- MoN in P63/mmc: vdW-DF-cx DOS within ~0.2 eV of EF 0.397 states/eV per atom
- Nb₂AsP in Imm2: DFT (LDA) (remark: doubtful) DOS within ~0.2 eV of EF 0.186 states/eV per atom, mean Fermi velocity ⟨vF⟩ 3.063 10⁵ m/s
- Hf₃C₂N in Immm, (010) facet, 4.6 Å thick film: AM05 (remark: doubtful) DOS within ~0.2 eV of EF 0.201 states/eV per atom
- TiHfSi₄ in Amm2, (010) facet, 7.2 Å thick film: optB88-vdW DOS within ~0.2 eV of EF 0.698 states/eV per atom
- ZrLu₂Ba in P-6m2, (11-20) facet, 3.5 Å thick film: DFT-PBE DOS within ~0.2 eV of EF 1.623 states/eV per atom
- Ta (tantalum metal) in Im-3m, (110) facet, 7.0 Å thick film: r²SCAN+rVV10 DOS within ~0.2 eV of EF 1.265 states/eV per atom
- Ga₄Ni₃ in C2/m, (001) facet, 13.9 Å thick film: DFT-PBE DOS within ~0.2 eV of EF 0.502 states/eV per atom
- Pt₃SSe₅ in R3: DFT (LDA) (remark: doubtful) DOS within ~0.2 eV of EF 0.226 states/eV per atom
- TiPtSi2 in Pmn21: DFT-PBEsol DOS within ~0.2 eV of EF 0.428 states/eV per atom
- C49-titanium disilicide, (001) facet, 5.3 Å thick film: optB88-vdW DOS within ~0.2 eV of EF 0.497 states/eV per atom
- Al₂CuAg₂, (001) film, approximately 9 Å in thickness, {110}-oriented in the parent tetragonal frame, platinum in place of the outermost silver: DFT-PBEsol DOS within ~0.2 eV of EF 0.410 states/eV per atom
- monoclinic sodium nickelate, (100) facet, 10.0 Å thick film: DFT-PBEsol DOS within ~0.2 eV of EF 0.266 states/eV per atom, spin polarisation near the Fermi level -81.22 %, maximum local spin moment 0.656 μB
- CrMoN2 in P63/mmc, (10-10) surface, 7.2 Å film: DFT-PBE (remark: doubtful) DOS within ~0.2 eV of EF 0.837 states/eV per atom
- Hf2S in P63/mmc, (10-10) surface, 5.8 Å film: DFT-PBEsol DOS within ~0.2 eV of EF 1.207 states/eV per atom
- CoRh in P-6m2, (11-20) facet, 8.0 Å thick film: RPBE DOS within ~0.2 eV of EF 1.337 states/eV per atom, spin polarisation near the Fermi level -32.24 %, maximum local spin moment 2.077 μB
- TiSi (titanium monosilicide) in Fm-3m, (110) facet, 9.0 Å thick film: DFT-PBEsol DOS within ~0.2 eV of EF 0.713 states/eV per atom
- Au (gold) in Im-3m, (111) facet, 7.5 Å thick film: DFT-PBEsol DOS within ~0.2 eV of EF 0.311 states/eV per atom
- Ni₂Ge₃ in P-3m1: optB88-vdW DOS within ~0.2 eV of EF 0.537 states/eV per atom
- orthorhombic tantalum nickel selenide, sheet, N = 2 layers: PBE+D3(BJ) DOS within ~0.2 eV of EF 0.196 states/eV per atom
- TaHfN₂ in P-6m2, (11-20) facet, 6.1 Å thick film: DFT-PBE DOS within ~0.2 eV of EF 0.433 states/eV per atom
- MoNbS₂Se₂ in Pm, sheet, 1L: DFT (LDA) DOS within ~0.2 eV of EF 0.464 states/eV per atom
- ZrN (zirconium mononitride) in P6₃/mmc: DFT-r2SCAN DOS within ~0.2 eV of EF 0.325 states/eV per atom, mean Fermi velocity ⟨vF⟩ 4.965 10⁵ m/s
- MnBi (manganese bismuth) in P6₃/mmc, (11-20) facet, 8.4 Å thick film: WC DOS within ~0.2 eV of EF 0.526 states/eV per atom, spin polarisation near the Fermi level -15.99 %, maximum local spin moment 3.918 μB
- TiZr in P-3m1, (10-10) facet, 5.3 Å thick film: DFT-PBEsol DOS within ~0.2 eV of EF 1.643 states/eV per atom
- fcc tin, (110) facet, 5.1 Å thick film: DFT-PBE DOS within ~0.2 eV of EF 0.708 states/eV per atom
- SnSiGe₂ in P3m1: optB88-vdW DOS within ~0.2 eV of EF 0.038 states/eV per atom
- WC-type CrC in P-6m2: DFT-PBEsol DOS within ~0.2 eV of EF 0.313 states/eV per atom, mean Fermi velocity ⟨vF⟩ 3.783 10⁵ m/s
- TiSi2-type titanium digermanide, (001) facet, 8.8 Å thick film: DFT-PBE DOS within ~0.2 eV of EF 0.956 states/eV per atom
- MnCoPdNi in Pmm2, (110) surface, 8.5 Å film: DFT-PBEsol DOS within ~0.2 eV of EF 0.965 states/eV per atom, spin polarisation near the Fermi level -51.07 %, maximum local spin moment 3.605 μB
- ZnPd in R-3m, (11-20) facet, 4.2 Å thick film: DFT (LDA) DOS within ~0.2 eV of EF 0.414 states/eV per atom
- NbTa₂CN₂ in Amm2, (010) facet, 9.2 Å thick film: DFT-PBE DOS within ~0.2 eV of EF 0.492 states/eV per atom
- ZnPtZr₂ in P4mm, (110) facet, 9.5 Å thick film: DFT-PBE DOS within ~0.2 eV of EF 0.681 states/eV per atom